Compound  Symmetry  System  Theory  Remark  Result
Ga6PdBa  P4/mmm, no. 123  under biaxial strain of -1% in the (001) plane  TM  doubtful  DOS within ~0.2 eV of EF 0.335 states/eV per atom
C14H14N4O4  P-1  -  r²SCAN+D3(BJ)  doubtful: two programs disagree under rVV10  lattice parameter b 8.616 Å; shortest bond length from O to its first coordination sphere 1.037 Å
MgSe2  C2/c, no. 15  -  PBEsol  -  θD^el 219.4 K
ordered BiSe0.2S0.8  Immm, no. 71  -  r2SCAN  -  density 8.073 g/cc; mean nearest-neighbour distance 2.945 Å; unit cell dimension a 4.712 Å; lattice parameter b 5.938 Å; lattice constant c 18.41 Å; mean distance d_avg of the 6 nearest atoms from the Bi site 2.984 Å
BaRhPb3  I4mm  -  PBEsol  -  atomic volume 28 Å3/atom
In2Pt  I4/mcm  -  r2SCAN  -  DOS within ~0.4 eV of EF 0.382 states/eV per atom
InBPSb  P2221, no. 17  -  PET-MAD-S 1.6 (machine-learned potential)  doubtful: it relaxed to a cell whose proportions differ from the given one's by over 8%  atomic volume 21 Å3/atom
Ag2Ce2O2TeS  Imma, no. 74  -  MACE-MPA-0 (machine-learned potential)  -  atomic volume 20 Å3/atom